Simulation summary

Task: estimate the DD-PBE0 on HSE06 geometries result for zinc substituting for silicon (Zn_Si) in 3C-SiC (3C polytype, charge +1, spin 3/2, about Td symmetry, nucleus: C with 3 Si at 1.87 Å and 1 Zn at 2.07 Å, with the most spin, mean of 4 alike).
Answer: carbon-13 contact hyperfine coupling 9.91 MHz, b(¹³C) (where A∥ = a + 2b) 11.6 MHz and Voronoi spin population of the atom 0.407 electrons